Calculated properties

Calculations on a surface Zn atom (bonded to F, and to C of the adsorbate; 0.4 Å above the adsorbate-free surface's top heavy atom) beside reacted GaMe3 (split into C2H6Ga (on F and O) and CH3 (on Zn)) on wurtzite ZnO(10-10) bearing 11.9 F per nm² after fluorination (θ = 0.75 nm⁻²) with HSE06 ΔSCF on r2SCAN+rVV10 geometries (remark: its lab check passed, but had no case like this; the surface is metastable, as it has a lower form; other products may be lower) yield a ΔE<sub>B</sub>(Zn 2p3/2) relative to the substrate line of 1.28 eV.